First-principles data

Formula	Symmetry	Case	Method	CBM depth below vacuum [eV]
LaSeO3F	P2_1/m	(010) slab, t_film = 3.7 Å	PBEsol	2.4
CdGeTeO6	P312	(11-20) slab, t_film = 5.1 Å	HISS	5.5
PbVAsO6	P312	(11-20) slab, t_film = 5.0 Å	r2SCAN+rVV10	5.3
NiF3	-	(11-20) surface slab, ~10 Å thick, outermost F replaced by H	HSE03	6.8